First-principles data

At the DFT (PBE) level, neutral Cu_Al in Al1 Cu1 in R-3m, #166 (32-atom cell) shows a mean outward shift of the defect site's first shell of neighbours of -0.020 Å and a largest shift of a host atom of 0.054 Å.